[LDA + Kubo-Greenwood on PBEsol geometries] orthorhombic TiSi2 (titanium disilicide) (space group Cmcm), random substitution of titanium by silicon, c = 6.1/100 per lattice site, or 18% relative to Ti sites only, static ions, directional average (remark: not checked against measurements; many defects may have changed form on relaxing): ρ_res = 143 μΩ·cm, specific residual resistivity of the defects ρ0/c = 24 μΩ cm per % of sites
[r2SCAN + Kubo-Greenwood on PBEsol geometries] cubic HfN (hafnium nitride) (space group Fm-3m), random substitution of hafnium by molybdenum, c = 2.9/100 per lattice site, or 6% relative to Hf sites only, static ions, directional average (remark: not checked against measurements): ρ_res = 27.4 μΩ·cm, specific residual resistivity of the defects ρ0/c = 9.5 μΩ cm per % of sites
[PBEsol + Kubo-Greenwood] orthorhombic NiSi (nickel monosilicide) (space group Pnma), random substitution of nickel by silicon, c = 3.1/100 per lattice site, or 6% relative to Ni sites only, static ions, directional average (remark: not checked against measurements; a cell changed shape, which a film might not allow): ρ_res = 43.0 μΩ·cm, specific residual resistivity of the defects ρ0/c = 14 μΩ cm per % of sites
[LDA + Kubo-Greenwood on PBEsol geometries] cubic Ir (iridium) (space group Fm-3m), random substitution of iridium by aluminum, mean over directions with stationary atoms, 2.9 defects for every 100 sites of the host lattice (remark: not checked against measurements; spin-orbit coupling, which is left out, would probably raise it): ρ_res = 11.1 μΩ·cm, specific residual resistivity of the defects ρ0/c = 3.8 μΩ cm per % of sites
[r2SCAN + Kubo-Greenwood on PBEsol geometries] NbSi2 (space group P6222), randomly placed Si atoms on Nb sites, 12.2 per 100 lattice sites, or 37% of the Nb sites, atoms at rest, averaged over directions (remark: not checked against measurements; the lattice partly rebuilt itself on relaxing): ρ_res = 190 μΩ·cm, specific residual resistivity of the defects ρ0/c = 16 μΩ cm per % of sites
[PBEsol + Kubo-Greenwood] cubic Al (aluminum) (space group Fm-3m), randomly located nitrogen interstitial defects (N_i), mean over directions with stationary atoms, 12.0 defects for every 100 sites of the host lattice (remark: not checked against measurements): ρ_res = 40.1 μΩ·cm, specific residual resistivity of the defects ρ0/c = 3.3 μΩ cm per % of sites
[LDA + Kubo-Greenwood on PBEsol geometries] cubic CoSi2 (cobalt disilicide) (space group Fm-3m), Si lattice sites left vacant at random, c = 2.9/100 per lattice site, or 4% relative to Si sites only, static ions, directional average (remark: not checked against measurements): ρ_res = 55.5 μΩ·cm, specific residual resistivity of the defects ρ0/c = 19 μΩ cm per % of sites
[PBEsol + Kubo-Greenwood] cubic TiC (titanium carbide) (space group Fm-3m), C lattice sites left vacant at random, c = 5.8/100 per lattice site, or 12% relative to C sites only, static ions, directional average (remark: not checked against measurements): ρ_res = 201 μΩ·cm, specific residual resistivity of the defects ρ0/c = 35 μΩ cm per % of sites
[LDA + Kubo-Greenwood on PBEsol geometries] tetragonal W2N (ditungsten nitride) (space group I41/amd), random substitution of nitrogen by hydrogen, c = 6.2/100 per lattice site, or 19% relative to N sites only, static ions, directional average (remark: not checked against measurements): ρ_res = 54.1 μΩ·cm, specific residual resistivity of the defects ρ0/c = 8.7 μΩ cm per % of sites
[LDA + Kubo-Greenwood on PBEsol geometries] IrAl (space group Pm-3m), randomly placed interstitial O atoms, 6.1 per 100 lattice sites, atoms at rest, averaged over directions (remark: not checked against measurements; spin-orbit coupling, which is left out, would probably raise it; a cell changed shape, which a film might not allow; not fully relaxed): ρ_res = 152 μΩ·cm, specific residual resistivity of the defects ρ0/c = 25 μΩ cm per % of sites
[LDA + Kubo-Greenwood on PBEsol geometries] trigonal Ta2N (ditantalum nitride) (space group P-3m1), Ta lattice sites left vacant at random, c = 3.0/100 per lattice site, or 5% relative to Ta sites only, static ions, directional average (remark: not checked against measurements): ρ_res = 60.2 μΩ·cm, specific residual resistivity of the defects ρ0/c = 20 μΩ cm per % of sites
[r2SCAN + Kubo-Greenwood on PBEsol geometries] orthorhombic RhSi (rhodium silicide) (space group Pnma), random substitution of rhodium by silicon, c = 6.0/100 per lattice site, or 12% relative to Rh sites only, static ions, directional average (remark: not checked against measurements; the host has few or slow carriers, so it may be off severalfold; a cell changed shape, which a film might not allow): ρ_res = 227 μΩ·cm, specific residual resistivity of the defects ρ0/c = 38 μΩ cm per % of sites
[LDA + Kubo-Greenwood on PBEsol geometries] tetragonal TiAl (titanium aluminide) (space group P4/mmm), disorder due to antisite defects, chemical long-range order 0.75 on a scale from 0 for random to 1 for ordered, stationary atoms, mean over directions (remark: not checked against measurements): ρ_res = 128 μΩ·cm
[LDA + Kubo-Greenwood on PBEsol geometries] Ti (space group P63/mmc), randomly placed Al atoms on Ti sites, 6.2 per 100 lattice sites, atoms at rest, averaged over directions (remark: not checked against measurements): ρ_res = 92.8 μΩ·cm, specific residual resistivity of the defects ρ0/c = 15 μΩ cm per % of sites
[LDA + Kubo-Greenwood on PBEsol geometries] cubic Al2Sc (space group Fd-3m), random substitution of aluminum by scandium, c = 5.9/100 per lattice site, or 9% relative to Al sites only, static ions, directional average (remark: not checked against measurements): ρ_res = 129 μΩ·cm, specific residual resistivity of the defects ρ0/c = 22 μΩ cm per % of sites
[LDA + Kubo-Greenwood on PBEsol geometries] cubic TaC (tantalum carbide) (space group Fm-3m), random substitution of carbon by sulfur, c = 12.0/100 per lattice site, or 24% relative to C sites only, static ions, directional average (remark: not checked against measurements): ρ_res = 96.2 μΩ·cm, specific residual resistivity of the defects ρ0/c = 8.0 μΩ cm per % of sites
[PBEsol + Kubo-Greenwood] cubic NiAl (nickel monoaluminide) (space group Pm-3m), Ni lattice sites left vacant at random, c = 6.1/100 per lattice site, or 12% relative to Ni sites only, static ions, directional average (remark: not checked against measurements): ρ_res = 20.3 μΩ·cm, specific residual resistivity of the defects ρ0/c = 3.3 μΩ cm per % of sites
[LDA + Kubo-Greenwood on PBEsol geometries] cubic TaN (tantalum nitride) (space group Fm-3m), random substitution of nitrogen by chlorine, c = 2.9/100 per lattice site, or 6% relative to N sites only, static ions, directional average (remark: not checked against measurements; may be somewhat high, as the method gives the perfect crystal a resistivity too; the perfect host distorts too; part may come from the host's own distortion): ρ_res = 69.0 μΩ·cm, specific residual resistivity of the defects ρ0/c = 24 μΩ cm per % of sites
[PBEsol + Kubo-Greenwood] cubic RhAl (rhodium aluminide) (space group Pm-3m), randomly located oxygen interstitial defects (O_i), mean over directions with stationary atoms, 11.8 defects for every 100 sites of the host lattice (remark: not checked against measurements; not fully relaxed): ρ_res = 233 μΩ·cm, specific residual resistivity of the defects ρ0/c = 20 μΩ cm per % of sites
[PBEsol + Kubo-Greenwood] hexagonal Ru (ruthenium) (space group P63/mmc), randomly located nitrogen interstitial defects (N_i), mean over directions with stationary atoms, 12.0 defects for every 100 sites of the host lattice (remark: not checked against measurements): ρ_res = 52.6 μΩ·cm, specific residual resistivity of the defects ρ0/c = 4.4 μΩ cm per % of sites
[PBEsol + Kubo-Greenwood] cubic RuAl (ruthenium aluminide) (space group Pm-3m), randomly located carbon interstitial defects (C_i), mean over directions with stationary atoms, 11.8 defects for every 100 sites of the host lattice (remark: not checked against measurements): ρ_res = 84.7 μΩ·cm, specific residual resistivity of the defects ρ0/c = 7.2 μΩ cm per % of sites
[PBEsol + Kubo-Greenwood] cubic LiAl (lithium aluminide) (space group Fd-3m), Al lattice sites left vacant at random, c = 6.2/100 per lattice site, or 12% relative to Al sites only, static ions, directional average (remark: not checked against measurements; many defects may have changed form on relaxing): ρ_res = 116 μΩ·cm, specific residual resistivity of the defects ρ0/c = 19 μΩ cm per % of sites
[PBEsol + Kubo-Greenwood] tetragonal WSi2 (tungsten disilicide) (space group I4/mmm), randomly located nitrogen interstitial defects (N_i), mean over directions with stationary atoms, 5.8 defects for every 100 sites of the host lattice (remark: not checked against measurements; the cells have too few levels near the Fermi level for a sure extrapolation; the true value may be far higher, owing to localization; the host has few or slow carriers, so it may be off severalfold): ρ_res = 379 μΩ·cm, specific residual resistivity of the defects ρ0/c = 65 μΩ cm per % of sites
[LDA + Kubo-Greenwood on PBEsol geometries] Cu (space group Fm-3m), randomly placed P atoms on Cu sites, 2.9 per 100 lattice sites, atoms at rest, averaged over directions (remark: not checked against measurements): ρ_res = 16.2 μΩ·cm, specific residual resistivity of the defects ρ0/c = 5.6 μΩ cm per % of sites
[PBEsol + Kubo-Greenwood] trigonal Ni2Al3 (space group P-3m1), random substitution of aluminum by nickel, c = 3.0/100 per lattice site, or 5% relative to Al sites only, static ions, directional average (remark: not checked against measurements; over 15% unsure, as the sampled cells differ): ρ_res = 37.8 μΩ·cm, specific residual resistivity of the defects ρ0/c = 13 μΩ cm per % of sites
[r2SCAN + Kubo-Greenwood on PBEsol geometries] cubic Mo3Al (space group Pm-3n), disorder due to antisite defects, chemical long-range order 0.75 on a scale from 0 for random to 1 for ordered, stationary atoms, mean over directions (remark: not checked against measurements): ρ_res = 118 μΩ·cm
[PBEsol + Kubo-Greenwood] cubic ZrN (zirconium nitride) (space group Fm-3m), random substitution of nitrogen by carbon, c = 12.0/100 per lattice site, or 24% relative to N sites only, static ions, directional average (remark: not checked against measurements): ρ_res = 7.0 μΩ·cm, specific residual resistivity of the defects ρ0/c = 0.58 μΩ cm per % of sites
[LDA + Kubo-Greenwood on PBEsol geometries] WC (space group P-6m2), randomly placed B atoms on C sites, 11.8 per 100 lattice sites, or 24% of the C sites, atoms at rest, averaged over directions (remark: not checked against measurements; the extrapolation to zero broadening is over 20% unsure): ρ_res = 29.1 μΩ·cm, specific residual resistivity of the defects ρ0/c = 2.5 μΩ cm per % of sites
[LDA + Kubo-Greenwood on PBEsol geometries] tetragonal Al3Ti (titanium trialuminide) (space group I4/mmm), Ti lattice sites left vacant at random, DO22 structure, 12.0 defects/100 lattice sites = 48% of Ti positions, stationary atoms, avg. over all directions (remark: not checked against measurements; many defects may have changed form on relaxing; a cell changed shape, which a film might not allow): ρ_res = 121 μΩ·cm, specific residual resistivity of the defects ρ0/c = 10 μΩ cm per % of sites
[LDA + Kubo-Greenwood on PBEsol geometries] cubic Al3Sc (scandium trialuminide) (space group Pm-3m), random substitution of scandium by aluminum, c = 5.8/100 per lattice site, or 23% relative to Sc sites only, static ions, directional average (remark: not checked against measurements): ρ_res = 45.6 μΩ·cm, specific residual resistivity of the defects ρ0/c = 7.9 μΩ cm per % of sites
[PBEsol + Kubo-Greenwood] CuAl2 (space group I4/mcm), randomly placed Cu atoms on Al sites, 11.9 per 100 lattice sites, or 18% of the Al sites, atoms at rest, averaged over directions (remark: not checked against measurements; over 15% unsure, as the sampled cells differ; the lattice partly rebuilt itself on relaxing; a cell changed shape, which a film might not allow): ρ_res = 22.5 μΩ·cm, specific residual resistivity of the defects ρ0/c = 1.9 μΩ cm per % of sites
[PBEsol + Kubo-Greenwood] CaSi2 (space group R-3m), randomly placed Ca atoms on Si sites, 6.1 per 100 lattice sites, or 9% of the Si sites, atoms at rest, averaged over directions (remark: not checked against measurements; the true value may be far higher, owing to localization; the lattice partly rebuilt itself on relaxing; a cell changed shape, which a film might not allow): ρ_res = 378 μΩ·cm, specific residual resistivity of the defects ρ0/c = 62 μΩ cm per % of sites